At the rev-vdW-DF2 level, MoO2Cl2 on an otherwise clean W(110) surface (adsorbed without dissociation, 0.88/nm²) (remark: partly dissociated, with a bond stretched by over 18%; at best metastable, as a reacted form is lower in r2SCAN+rVV10) shows a shortest bond length between an Mo atom of the adsorbate and an W atom of the surface of 2.38 angstrom.